Simulation summary

H diffusion along the coincidence interface of Ru(0001) with bcc Ta(110), CSL-type match of 6:5 surface cells, in-plane rotation 19.5°, Ta strain 0.2% and -1.8% | RPBE (remark: the same calculation in r2SCAN missed its lab check; an idealized interface; the defect probably lies lower away from the interface; a lower state lies just beyond the searched zone) | energy penalty for interstitial occupancy by H relative to its most stable state there: 0.00 eV